Relaxed structures from a DFT study of these cases:
- a Si dangling bond (backed by three N) with As in place of the Si near the interface of Si3N4 on the polar faces of GaN
- a Si dangling bond (backed by three N) near the interface of Si3N4 on the polar faces of GaN

They can include metastable forms and reference structures, such as a clean host or a free molecule. Learned potentials proposed many of the starting structures, and made any amorphous part.

A periodic cell (AsGa75H20N146Si49, charge -2), relaxed in r2SCAN:
291
Lattice="11.4786 0 0 -0.4415 11.4701 0 -0.2932 -0.2245 23.9293" pbc="T T T"
H 8.214 7.343 0.018
H 7.292 10.316 0.034
N 10.17 1.232 0.435
N 0.075 6.644 0.565
N 9.213 4.427 0.69
N 7.001 2.003 0.793
N 3.814 2.712 0.791
N 6.189 5.104 0.774
N 10.572 9.662 0.8
N 4.312 11.108 0.795
N 1.708 0.442 0.911
N 0.759 3.581 0.851
N 3.068 5.812 0.922
N 5.29 8.121 0.911
N 2.191 8.877 0.859
N 8.38 7.407 1.036
N 7.433 10.437 1.026
Ga 8.747 2.536 1.22
Ga 5.69 3.281 1.204
Ga 0.413 1.695 1.35
Ga 9.251 10.989 1.319
Ga 6.535 0.313 1.422
Ga 2.6 4.099 1.427
Ga 10.968 4.898 1.426
Ga 4.787 6.277 1.385
Ga 1.803 7.055 1.393
Ga 10.187 7.867 1.365
Ga 0.865 10.196 1.409
Ga 3.404 0.932 1.463
Ga 7.879 5.592 1.479
Ga 3.941 9.361 1.514
Ga 7.032 8.64 1.57
N 0.364 1.761 3.345
N 8.813 2.527 3.262
N 5.663 3.302 3.291
N 10.142 7.875 3.346
N 9.238 10.956 3.309
N 6.547 0.223 3.393
N 3.495 0.972 3.421
N 2.583 4.02 3.396
N 10.988 4.855 3.356
N 7.912 5.571 3.427
N 4.832 6.35 3.392
N 1.707 7.116 3.383
N 3.925 9.388 3.435
N 0.833 10.14 3.389
N 7.019 8.641 3.485
Ga 7.008 2.042 3.898
Ga 1.699 0.476 3.975
Ga 10.099 1.26 3.985
Ga 3.936 2.77 3.99
Ga 0.823 3.528 3.987
Ga 9.231 4.283 3.985
Ga 6.12 5.047 3.984
Ga 3.048 5.823 3.959
Ga -0.033 6.62 4.033
Ga 8.376 7.358 4.016
Ga 2.14 8.883 4.037
Ga 10.548 9.669 3.99
Ga 7.468 10.457 4.001
Ga 5.248 8.101 4.06
Ga 4.364 11.184 4.053
N 7.014 2.009 5.907
N 9.232 4.287 5.947
N 3.034 5.82 5.946
N 1.699 0.474 5.964
N 10.102 1.239 5.96
N 3.918 2.762 5.964
N 0.823 3.525 5.955
N 6.126 5.048 5.953
N -0.054 6.596 5.985
N 8.358 7.366 5.971
N 5.239 8.114 6.003
N 2.143 8.892 5.989
N 10.54 9.666 5.955
N 7.465 10.436 5.964
N 4.356 11.177 6.005
Ga 7.894 5.569 6.549
Ga 6.572 0.235 6.585
Ga 3.459 0.988 6.606
Ga 0.39 1.747 6.615
Ga 8.766 2.506 6.574
Ga 5.686 3.262 6.574
Ga 2.592 4.038 6.585
Ga 10.993 4.799 6.593
Ga 4.797 6.311 6.587
Ga 1.728 7.097 6.594
Ga 10.115 7.894 6.608
Ga 7.017 8.644 6.574
Ga 3.909 9.389 6.613
Ga 0.821 10.17 6.623
Ga 9.225 10.929 6.611
N 8.762 2.505 8.536
N 5.674 3.247 8.537
N 11 4.799 8.55
N 7.886 5.576 8.498
N 4.796 6.298 8.545
N 1.725 7.098 8.542
N 7.004 8.639 8.525
N 6.554 0.207 8.557
N 3.452 0.978 8.572
N 0.394 1.737 8.596
N 2.584 4.028 8.554
N 10.116 7.915 8.562
N 3.899 9.368 8.557
N 0.823 10.158 8.599
N 9.22 10.918 8.577
Ga 9.209 4.309 9.122
Ga 6.135 5.026 9.15
Ga -0.047 6.609 9.141
Ga 8.34 7.363 9.121
Ga 5.241 8.092 9.138
Ga 10.09 1.237 9.191
Ga 6.996 1.989 9.184
Ga 3.905 2.761 9.209
Ga 0.841 3.522 9.237
Ga 3.021 5.808 9.194
Ga 2.141 8.868 9.224
Ga 7.447 10.408 9.188
Ga 4.325 11.154 9.171
Ga 1.713 0.452 9.278
Ga 10.551 9.689 9.29
N 9.198 4.343 11.049
N 8.346 7.378 11.039
N 10.063 1.243 11.133
N 6.144 4.987 11.105
N 3.006 5.805 11.142
N -0.06 6.637 11.063
N 5.248 8.052 11.077
N 4.279 11.098 11.109
N 6.993 1.964 11.154
N 3.898 2.76 11.166
N 0.829 3.529 11.236
N 2.148 8.834 11.183
N 7.429 10.397 11.159
N 1.717 0.428 11.26
N 10.555 9.744 11.327
Ga 6.475 0.159 11.72
Ga 8.774 2.566 11.692
Ga 10.96 4.868 11.655
Ga 7.872 5.624 11.719
Ga 4.799 6.254 11.701
Ga 10.091 7.897 11.744
Ga 7 8.588 11.709
Ga 0.352 1.711 11.848
Ga 5.668 3.219 11.777
Ga 1.674 7.05 11.821
Ga 3.934 9.286 11.756
Ga 3.487 0.967 11.861
Ga 2.604 4.054 11.921
Ga 9.126 11.002 11.875
Ga 0.932 10.104 12.017
H 3.723 1.106 13.435
H 0.205 1.512 13.382
N 6.099 -0.011 13.55
N 8.943 2.94 13.543
N 10.788 5.188 13.586
N 8.077 5.764 13.637
N 5.01 6.098 13.593
N 9.99 7.807 13.64
N 6.981 8.272 13.596
N 1.392 7.11 13.741
N 4.053 8.672 13.743
N 2.941 4.276 13.791
N 9.023 -0.026 13.927
N 5.575 3.128 13.863
H -0.023 4.52 14.008
N 1.559 9.792 13.957
H 6.545 3.381 14.086
Si 9.146 4.559 14.085
H 4.25 9.606 14.138
Si 8.394 7.407 14.167
Si 5.49 7.603 14.201
Si -0.226 6.821 14.28
H 0.448 2.636 14.449
Si 4.544 4.647 14.351
Si 2.377 8.314 14.489
H 9.321 10.949 14.481
Si 5.605 1.319 14.594
Si 6.955 11.155 14.625
Si 8.837 1.698 14.703
N 0.546 3.384 15.139
N 7.263 1.359 15.272
Si 2.169 3.894 15.265
Si 0.876 10.562 15.254
N 1.504 0.771 15.48
N 9.2 4.3 15.747
N 10.651 10.609 15.672
N 3.364 2.718 15.82
N 4.649 0.443 15.893
N 10.102 1.811 15.887
N 5.682 7.636 15.906
N 8.454 7.83 15.874
N 6.585 10.161 15.936
N -0.405 6.759 16.023
N 4.688 4.828 16.071
Si 3.006 1.156 16.25
Si 10.613 3.432 16.174
N 2.789 8.007 16.166
Si -0.113 0.769 16.278
H 9.025 5.072 16.378
N 1.938 5.237 16.393
Si 7.025 8.572 16.463
Si 9.789 7.544 16.927
Si 4.361 7.896 16.909
N 1.263 9.985 16.889
Si 5.256 10.855 16.941
Si 4.546 3.33 16.956
H 6.486 2.095 17.096
Si 3.43 5.368 17.212
Si 0.487 5.72 17.168
Si -0.39 10.16 17.302
N 4.222 9.554 17.505
N 11.074 4.173 17.612
Si 2.496 9.142 17.609
N 5.718 2.387 17.697
N 2.544 1.312 17.881
H 6.806 6.049 17.872
N 10.278 8.883 17.95
N -0.162 0.284 17.992
N 9.394 6.391 18.116
N 4.054 6.668 18.106
N 6.755 0.115 18.2
N 3.479 3.957 18.169
N 7.05 8.755 18.166
H 1.996 0.574 18.296
N 0.591 6.72 18.592
H 8.651 2.131 18.79
Si 7.917 5.955 18.834
Si 2.738 2.65 18.924
Si 7.303 10.362 18.898
N 9.626 2.175 19.072
Si 10.038 3.858 19.05
Si 5.735 1.314 19.196
N 8.335 4.374 19.311
N 2.1 8.821 19.335
Si 10.319 0.649 19.398
Si 10.569 6.458 19.416
N 8.938 10.646 19.469
Si 6.5 8.098 19.742
Si 10.067 9.254 19.663
Si 4.301 6.202 19.847
N 4.068 2.107 19.877
Si 1.613 7.231 19.933
N 1.446 2.966 20.033
N 4.481 11.243 19.979
N 5.43 4.814 20.099
N 10.971 4.902 20.077
N 2.569 5.826 20.25
N 7.503 6.846 20.278
N 9.887 7.726 20.343
N 4.892 7.87 20.284
N 6.626 9.721 20.342
N 6.412 2.393 20.444
Si 7.084 3.953 20.43
N 2.123 0.281 20.498
Si 1.209 4.602 20.648
N -0.053 9.859 20.589
Si 1.701 10.018 20.602
Si 3.768 0.662 20.786
Si 4.827 3.345 20.848
Si 4.748 9.661 20.838
N 10.939 0.905 21.091
Si 1.086 1.532 21.062
H -0.415 10.671 21.104
N 0.73 7.334 21.549
H 0.159 8.179 21.506
Si 8.686 7.358 21.553
N 3.087 9.784 21.733
Si 7.253 10.1 21.928
N 8.33 0.302 22.127
N 7.473 4.285 22.083
N 3.931 3.62 22.183
H 7.513 0.904 22.278
N 0.804 4.779 22.346
N 8.29 8.827 22.312
N 9.629 6.037 22.389
N 5.506 10.098 22.432
N 4.009 0.884 22.466
Si 9.779 1.257 22.485
N 10.108 3.02 22.523
N 1.488 2.125 22.609
Si -0.108 6.212 22.661
Si 8.997 4.419 22.824
As 6.293 5.637 22.84
Si 3.267 2.355 22.988
Si 4.017 10.789 22.967
Si 0.332 3.307 23.052
H 10.196 9.412 23.708
H 5.038 7.984 23.822
H 1.961 8.653 23.765

A periodic cell (AsGa75H20N146Si49, charge -1, net moment 1 μB), relaxed in r2SCAN:
291
Lattice="11.4786 0 0 -0.4415 11.4701 0 -0.2932 -0.2245 23.9293" pbc="T T T"
H 7.253 10.329 0.032
N 10.166 1.234 0.438
N 0.057 6.64 0.557
N 9.204 4.425 0.687
N 6.998 1.988 0.784
N 3.814 2.707 0.808
N 0.756 3.577 0.848
N 6.168 5.07 0.772
N 10.555 9.652 0.796
N 4.306 11.102 0.794
N 1.697 0.435 0.891
N 3.065 5.804 0.904
N 5.274 8.107 0.911
N 2.178 8.871 0.851
N 8.343 7.388 0.972
N 7.424 10.427 1.022
Ga 8.741 2.523 1.231
Ga 5.682 3.237 1.262
Ga 9.241 10.986 1.318
Ga 6.527 0.302 1.436
Ga 0.409 1.69 1.356
Ga 2.593 4.096 1.44
Ga 10.964 4.892 1.429
Ga 4.765 6.281 1.425
Ga 1.794 7.048 1.386
Ga 10.165 7.857 1.361
Ga 0.852 10.19 1.406
Ga 3.389 0.919 1.466
Ga 7.875 5.586 1.482
Ga 3.926 9.357 1.512
Ga 7.013 8.635 1.566
N 0.359 1.755 3.343
N 8.805 2.522 3.261
N 5.657 3.29 3.304
N 10.123 7.864 3.328
N 9.229 10.951 3.303
N 6.539 0.216 3.397
N 3.484 0.964 3.418
N 2.576 4.016 3.399
N 10.978 4.849 3.352
N 7.897 5.568 3.407
N 4.823 6.34 3.4
N 1.698 7.108 3.373
N 3.917 9.381 3.431
N 0.823 10.134 3.382
N 7.012 8.632 3.474
Ga 7.006 2.029 3.919
Ga 1.689 0.468 3.983
Ga 10.094 1.254 3.988
Ga 3.922 2.759 4.001
Ga 0.815 3.522 3.992
Ga 9.223 4.278 3.986
Ga 6.111 5.038 4
Ga 3.033 5.818 3.975
Ga -0.043 6.616 4.029
Ga 8.364 7.354 4.023
Ga 2.13 8.877 4.036
Ga 10.538 9.663 3.985
Ga 7.461 10.45 4.004
Ga 5.239 8.1 4.065
Ga 4.354 11.177 4.058
N 7.009 2.004 5.911
N 9.223 4.284 5.94
N 3.027 5.816 5.948
N 10.533 9.66 5.947
N 1.692 0.469 5.963
N 10.096 1.235 5.957
N 3.911 2.757 5.966
N 0.816 3.521 5.954
N 6.121 5.043 5.954
N -0.061 6.594 5.976
N 8.351 7.36 5.967
N 5.234 8.109 6.001
N 2.136 8.887 5.984
N 7.459 10.429 5.96
N 4.35 11.172 6.004
Ga 6.566 0.228 6.591
Ga 3.452 0.982 6.612
Ga 0.384 1.743 6.619
Ga 8.762 2.503 6.578
Ga 5.679 3.256 6.582
Ga 2.585 4.033 6.592
Ga 10.987 4.797 6.593
Ga 7.888 5.564 6.557
Ga 4.791 6.308 6.593
Ga 1.72 7.094 6.597
Ga 10.109 7.89 6.608
Ga 7.01 8.64 6.579
Ga 3.902 9.384 6.616
Ga 0.814 10.165 6.623
Ga 9.22 10.924 6.611
N 8.76 2.503 8.535
N 5.671 3.244 8.538
N 10.996 4.797 8.546
N 7.883 5.574 8.499
N 4.793 6.296 8.545
N 1.721 7.095 8.54
N 7.001 8.636 8.524
N 6.551 0.204 8.557
N 3.449 0.976 8.573
N 0.391 1.735 8.595
N 2.581 4.025 8.555
N 10.113 7.913 8.559
N 3.896 9.365 8.556
N 0.819 10.155 8.596
N 9.217 10.916 8.573
Ga 9.207 4.307 9.124
Ga -0.05 6.607 9.141
Ga 8.337 7.361 9.123
Ga 5.238 8.09 9.14
Ga 10.088 1.235 9.193
Ga 6.995 1.986 9.186
Ga 3.902 2.758 9.213
Ga 0.838 3.52 9.239
Ga 6.132 5.024 9.153
Ga 3.018 5.806 9.196
Ga 2.138 8.866 9.224
Ga 7.445 10.406 9.189
Ga 4.322 11.151 9.175
Ga 1.71 0.45 9.28
Ga 10.548 9.687 9.289
N 9.198 4.343 11.049
N 8.346 7.379 11.039
N 10.063 1.244 11.132
N 6.144 4.987 11.106
N 3.007 5.805 11.142
N -0.059 6.637 11.061
N 5.248 8.051 11.077
N 4.279 11.098 11.111
N 6.993 1.963 11.155
N 3.898 2.76 11.167
N 0.829 3.529 11.236
N 2.148 8.834 11.181
N 7.429 10.397 11.158
N 1.716 0.429 11.26
N 10.554 9.744 11.323
Ga 6.476 0.159 11.721
Ga 8.774 2.567 11.693
Ga 10.961 4.868 11.653
Ga 7.872 5.624 11.718
Ga 4.799 6.255 11.701
Ga 10.092 7.899 11.74
Ga 7.001 8.589 11.707
Ga 0.351 1.712 11.849
Ga 5.668 3.219 11.776
Ga 1.676 7.051 11.818
Ga 3.934 9.286 11.754
Ga 3.487 0.967 11.863
Ga 2.605 4.054 11.921
Ga 9.126 11.003 11.873
Ga 0.932 10.104 12.012
H 3.73 1.11 13.438
H 0.203 1.517 13.383
N 8.947 2.944 13.544
N 6.103 -0.009 13.552
N 10.792 5.192 13.584
N 8.081 5.768 13.636
N 5.014 6.101 13.594
N 9.995 7.811 13.637
N 6.986 8.278 13.596
N 1.399 7.113 13.739
N 4.058 8.675 13.743
N 2.95 4.274 13.791
N 9.027 -0.02 13.927
N 5.582 3.13 13.863
H -0.016 4.525 14.003
N 1.567 9.797 13.954
H 6.554 3.384 14.083
Si 9.15 4.564 14.083
H 4.257 9.611 14.133
Si 8.398 7.411 14.161
Si 5.495 7.607 14.198
Si 4.554 4.649 14.349
Si -0.22 6.825 14.271
H 0.453 2.646 14.444
Si 2.383 8.319 14.485
H 9.327 10.954 14.477
Si 5.612 1.323 14.59
Si 6.961 11.159 14.624
Si 8.841 1.702 14.702
N 0.554 3.389 15.141
Si 0.889 10.575 15.247
N 7.268 1.363 15.275
Si 2.178 3.896 15.263
N 1.516 0.783 15.481
N 9.207 4.309 15.747
N 10.664 10.621 15.665
N 3.373 2.727 15.831
N 4.658 0.452 15.899
N 10.106 1.818 15.89
N 5.689 7.641 15.905
N 8.461 7.836 15.87
N 6.594 10.168 15.941
N -0.394 6.764 16.017
N 4.703 4.833 16.073
Si 10.619 3.439 16.169
N 2.797 8.015 16.168
Si -0.104 0.781 16.271
Si 3.017 1.163 16.254
H 9.038 5.087 16.37
N 1.952 5.238 16.395
Si 7.032 8.578 16.457
Si 9.799 7.552 16.912
Si 4.369 7.908 16.904
N 1.275 9.999 16.886
Si 5.266 10.862 16.94
Si 4.56 3.336 16.959
H 6.49 2.093 17.1
Si 3.445 5.374 17.205
Si 0.5 5.727 17.157
Si -0.379 10.171 17.29
N 4.232 9.561 17.512
N 11.081 4.179 17.611
Si 2.504 9.151 17.603
N 5.729 2.392 17.709
N 2.555 1.323 17.888
H 6.813 6.04 17.859
N 10.29 8.891 17.936
N -0.156 0.29 17.989
N 9.403 6.399 18.104
N 4.065 6.675 18.104
N 6.772 0.121 18.206
N 3.506 3.973 18.183
N 7.059 8.758 18.164
H 1.996 0.59 18.297
N 0.605 6.725 18.586
H 8.68 2.132 18.734
Si 7.928 5.961 18.817
Si 2.744 2.666 18.923
Si 7.316 10.365 18.897
Si 10.052 3.862 19.046
N 9.633 2.182 19.083
Si 5.756 1.316 19.198
N 8.349 4.388 19.325
N 2.106 8.828 19.335
Si 10.331 0.656 19.396
Si 10.582 6.465 19.392
N 8.95 10.649 19.478
Si 10.09 9.27 19.64
Si 6.505 8.102 19.734
Si 4.291 6.224 19.832
N 4.06 2.126 19.898
Si 1.615 7.242 19.934
N 1.45 2.983 20.032
N 4.499 11.263 19.984
N 10.971 4.916 20.074
N 5.44 4.853 20.16
N 2.572 5.838 20.26
N 7.514 6.847 20.263
N 9.911 7.739 20.32
N 4.898 7.874 20.29
N 6.635 9.721 20.342
N 6.417 2.423 20.445
Si 7.103 3.973 20.433
N 2.131 0.29 20.5
Si 1.199 4.616 20.641
N -0.044 9.867 20.589
Si 1.708 10.028 20.597
Si 3.775 0.668 20.79
Si 4.847 3.342 20.842
Si 4.756 9.671 20.835
N 10.951 0.913 21.096
Si 1.099 1.545 21.061
H -0.405 10.682 21.099
Si 8.712 7.364 21.492
H 0.165 8.194 21.512
N 0.723 7.341 21.554
N 3.097 9.798 21.726
Si 7.25 10.074 21.933
N 8.347 0.27 22.148
N 7.454 4.298 22.122
N 4.028 3.631 22.236
N 0.791 4.79 22.341
N 8.24 8.756 22.327
H 7.535 0.843 22.407
N 9.594 6.033 22.378
N 5.51 10.096 22.434
N 4.02 0.892 22.47
Si 9.787 1.245 22.488
N 10.11 3.017 22.52
N 1.522 2.155 22.599
Si -0.124 6.219 22.659
Si 9.01 4.401 22.831
As 6.058 5.406 22.844
Si 3.295 2.361 23.008
Si 4.022 10.792 22.969
Si 0.343 3.315 23.052
H 10.192 9.406 23.704
H 5.02 7.964 23.821
H 1.948 8.649 23.758
H 7.972 7.269 23.886

A periodic cell (AsGa75H20N146Si49, charge -1, net moment 1 μB), relaxed in r2SCAN:
291
Lattice="11.4786 0 0 -0.4415 11.4701 0 -0.2932 -0.2245 23.9293" pbc="T T T"
H 7.257 10.335 0.039
N 10.182 1.234 0.492
N 0.052 6.641 0.566
N 9.246 4.388 0.666
N 7.015 1.974 0.836
N 3.892 2.734 0.828
N 6.086 5.047 0.819
N 10.548 9.648 0.8
N 4.313 11.109 0.788
N 1.701 0.453 0.862
N 0.865 3.59 0.905
N 3.073 5.804 0.927
N 8.32 7.369 0.925
N 5.269 8.113 0.929
N 2.175 8.875 0.851
N 7.427 10.419 1.03
Ga 8.754 2.521 1.246
Ga 9.239 10.985 1.339
Ga 3.397 0.933 1.448
Ga 0.428 1.708 1.382
Ga 5.732 3.229 1.364
Ga 10.99 4.875 1.426
Ga 7.854 5.55 1.376
Ga 1.79 7.048 1.39
Ga 10.145 7.844 1.352
Ga 0.851 10.202 1.395
Ga 6.535 0.291 1.461
Ga 2.656 4.099 1.509
Ga 4.763 6.301 1.48
Ga 3.922 9.367 1.51
Ga 7.013 8.625 1.564
N 8.811 2.519 3.28
N 7.892 5.561 3.344
N 10.114 7.862 3.319
N 9.228 10.951 3.317
N 6.539 0.208 3.418
N 3.484 0.971 3.409
N 0.368 1.759 3.359
N 5.67 3.279 3.367
N 2.599 4.019 3.448
N 10.985 4.845 3.353
N 4.817 6.35 3.443
N 1.697 7.111 3.378
N 3.912 9.388 3.431
N 0.82 10.142 3.373
N 7.01 8.628 3.473
Ga 7.022 2.017 3.946
Ga 1.694 0.469 3.991
Ga 10.099 1.255 3.998
Ga 3.931 2.751 4.037
Ga 0.821 3.527 4.006
Ga 9.217 4.287 3.97
Ga 6.122 5.047 4.003
Ga 3.031 5.829 4.007
Ga -0.048 6.616 4.024
Ga 8.355 7.336 4.002
Ga 2.125 8.882 4.033
Ga 10.536 9.66 3.982
Ga 7.462 10.441 4.013
Ga 5.237 8.114 4.076
Ga 4.348 11.18 4.063
N 7.009 2.002 5.932
N 9.215 4.292 5.933
N 10.528 9.662 5.945
N 1.689 0.473 5.969
N 10.095 1.238 5.966
N 3.906 2.758 5.992
N 0.81 3.526 5.966
N 6.119 5.05 5.96
N 3.017 5.824 5.972
N -0.069 6.599 5.974
N 8.342 7.358 5.954
N 5.226 8.119 6.01
N 2.127 8.894 5.983
N 7.455 10.43 5.969
N 4.341 11.178 6.01
Ga 6.56 0.227 6.598
Ga 3.445 0.983 6.626
Ga 0.379 1.747 6.626
Ga 8.762 2.51 6.581
Ga 5.679 3.261 6.588
Ga 2.578 4.038 6.604
Ga 10.976 4.803 6.592
Ga 7.884 5.568 6.56
Ga 4.787 6.316 6.596
Ga 1.707 7.104 6.602
Ga 10.097 7.892 6.601
Ga 7.006 8.64 6.578
Ga 3.891 9.39 6.619
Ga 0.806 10.169 6.626
Ga 9.215 10.927 6.613
N 8.75 2.511 8.539
N 5.66 3.252 8.544
N 10.982 4.806 8.548
N 7.872 5.581 8.501
N 4.779 6.304 8.548
N 1.703 7.108 8.544
N 6.988 8.642 8.524
N 6.539 0.209 8.563
N 3.435 0.983 8.582
N 0.379 1.742 8.603
N 2.567 4.034 8.565
N 10.096 7.921 8.554
N 3.879 9.373 8.559
N 0.805 10.166 8.6
N 9.206 10.924 8.576
Ga 9.193 4.315 9.128
Ga -0.068 6.617 9.14
Ga 8.323 7.368 9.123
Ga 5.223 8.099 9.138
Ga 10.075 1.242 9.196
Ga 6.984 1.994 9.187
Ga 3.89 2.767 9.214
Ga 0.821 3.53 9.242
Ga 6.119 5.032 9.153
Ga 3.001 5.818 9.195
Ga 2.12 8.877 9.231
Ga 7.434 10.411 9.188
Ga 4.308 11.157 9.174
Ga 1.697 0.459 9.287
Ga 10.534 9.694 9.289
N 8.324 7.389 11.038
N 10.045 1.255 11.138
N 9.176 4.352 11.052
N 6.121 4.998 11.103
N 2.981 5.82 11.139
N -0.085 6.651 11.059
N 5.224 8.065 11.074
N 4.259 11.108 11.108
N 6.977 1.973 11.156
N 3.879 2.772 11.168
N 0.805 3.541 11.241
N 2.122 8.85 11.188
N 7.414 10.404 11.156
N 1.702 0.443 11.27
N 10.534 9.756 11.324
Ga 6.46 0.165 11.71
Ga 8.755 2.576 11.699
Ga 10.937 4.883 11.651
Ga 7.848 5.635 11.713
Ga 4.775 6.268 11.693
Ga 10.066 7.912 11.741
Ga 6.976 8.598 11.705
Ga 5.651 3.231 11.775
Ga 1.648 7.065 11.819
Ga 3.911 9.299 11.753
Ga 3.477 0.98 11.857
Ga 0.332 1.723 11.852
Ga 2.582 4.068 11.912
Ga 9.107 11.012 11.874
Ga 0.904 10.121 12.021
H 3.769 1.134 13.44
H 0.186 1.508 13.387
N 6.077 -0.021 13.534
N 8.924 2.955 13.555
N 10.755 5.216 13.578
N 8.042 5.777 13.63
N 4.98 6.115 13.583
N 9.95 7.832 13.638
N 6.945 8.284 13.591
N 1.35 7.144 13.736
N 4.012 8.696 13.738
N 2.921 4.29 13.779
N 9 -0.006 13.932
N 5.55 3.138 13.852
H -0.049 4.551 13.992
N 1.505 9.834 13.97
H 6.518 3.381 14.09
Si 9.117 4.583 14.08
H 4.218 9.628 14.13
Si 8.356 7.42 14.158
Si 5.451 7.621 14.19
Si 4.526 4.661 14.335
Si -0.266 6.847 14.273
H 0.422 2.651 14.409
Si 2.329 8.355 14.477
H 9.296 10.969 14.489
Si 5.545 1.308 14.556
Si 6.928 11.157 14.612
Si 8.794 1.712 14.708
N 0.52 3.4 15.101
Si 2.143 3.906 15.244
N 7.216 1.36 15.261
Si 0.83 10.598 15.278
N 1.464 0.804 15.534
N 9.188 4.34 15.745
N 10.602 10.656 15.702
N 3.323 2.724 15.806
N 4.602 0.423 15.866
N 10.048 1.846 15.928
N 5.631 7.639 15.899
N 8.413 7.824 15.868
N 6.551 10.142 15.906
N -0.45 6.773 16.023
Si 10.599 3.464 16.131
N 4.673 4.834 16.057
N 2.73 8.061 16.15
Si -0.153 0.81 16.309
Si 2.983 1.171 16.279
H 9.006 5.103 16.385
N 1.924 5.261 16.367
Si 6.985 8.557 16.456
Si 4.506 3.336 16.927
Si 9.729 7.54 16.939
Si 4.302 7.924 16.884
N 1.21 10.024 16.92
Si 5.228 10.832 16.893
H 6.402 2.048 17.006
Si 0.488 5.77 17.14
Si 3.417 5.388 17.19
Si -0.446 10.196 17.322
N 4.188 9.57 17.501
N 5.638 2.317 17.628
N -0.37 4.157 17.581
Si 2.455 9.17 17.606
N 2.585 1.345 17.935
H 6.738 5.942 17.919
N -0.23 0.338 18.031
N 10.224 8.905 17.951
N 6.783 0.068 18.146
N 3.473 3.984 18.146
N 9.312 6.385 18.13
N 3.965 6.72 18.076
N 7.041 8.73 18.163
H 2.049 0.604 18.359
H 8.94 2.059 18.44
N 0.532 6.777 18.564
Si 7.836 5.838 18.892
Si 7.314 10.326 18.89
Si 2.765 2.711 18.966
Si 10.13 3.911 18.996
Si 5.766 1.223 19.079
N 8.434 4.282 19.2
N 9.5 2.162 19.298
N 2.073 8.861 19.341
Si 10.517 6.486 19.373
Si 10.346 0.62 19.515
N 8.941 10.638 19.543
Si 6.488 8.064 19.748
Si 10.078 9.268 19.668
Si 4.174 6.286 19.817
N 4.927 -0.186 19.929
Si 1.522 7.3 19.939
N 4.067 2.245 19.993
N 1.426 3.034 20.027
N 10.972 4.948 20.067
N 6.496 2.323 20.201
N 5.212 5.026 20.167
N 2.461 5.897 20.235
N 7.487 6.8 20.302
N 9.888 7.744 20.338
N 4.853 7.926 20.256
N 6.643 9.705 20.341
Si 7.948 3.126 20.377
N 2.178 0.341 20.533
Si 1.18 4.673 20.635
N -0.035 9.901 20.581
Si 1.727 10.075 20.607
Si 5.153 3.438 20.669
Si 3.834 0.74 20.789
Si 4.762 9.683 20.814
Si 1.173 1.612 21.095
H -0.402 10.683 21.134
N 11.018 0.93 21.158
Si 8.694 7.312 21.499
N 0.681 7.4 21.586
H 0.121 8.249 21.566
N 3.117 9.838 21.726
N 7.969 3.56 21.948
Si 7.276 10.057 21.934
N 8.421 0.252 22.192
N 4.61 3.569 22.336
N 8.217 8.703 22.344
N 0.853 4.857 22.352
N 9.589 5.981 22.375
N 5.536 10.109 22.418
H 7.63 0.807 22.544
N 4.15 0.925 22.458
Si 9.87 1.264 22.57
N 1.788 2.292 22.567
N 10.424 2.969 22.631
Si -0.136 6.238 22.671
Si 9.186 4.254 22.794
As 5.41 5.193 22.807
Si 3.529 2.404 23.028
Si 4.064 10.806 22.963
Si 0.561 3.364 23.111
H 10.174 9.407 23.709
H 7.98 7.339 23.847
H 4.995 7.92 23.836
H 1.947 8.647 23.758
